When a platinum dopant on an indium site in ZB indium phosphide (charge +1, spin 1, about Cs symmetry, nucleus: In with 4 P at 2.55 to 2.60 Å, 4.13 Å from the atom with the most spin, mean of 2 alike) is calculated with DD-PBE0 on HSE06 geometries (remark: the ground state is unsure; rough, as it's sensitive to the k-mesh; the isotropic part lacks core polarization), the isotropic hyperfine coupling constant a_iso for ¹¹⁵In is 53.7 MHz and the ¹¹⁵In anisotropic HF coupling A_aniso (A∥ = A_iso + 2A_aniso) is 5.88 MHz.

We ran PBEsol on HSE06 geometries on an iridium dopant on an indium site in bixbyite indium(III) oxide (space group #206) (charge +1, spin 1/2, on the In site with 6 O at a mean 2.18 Å, about Ci symmetry, nucleus: In with 6 O at 2.11 to 2.29 Å, 3.35 Å from the atom with the most spin, mean of 2 alike) (remark: the isotropic part lacks core polarization) and found that its isotropic hyperfine coupling constant a_iso for ¹¹⁵In is 221 MHz and its ¹¹⁵In anisotropic HF coupling A_aniso (A∥ = A_iso + 2A_aniso) is 8.62 MHz.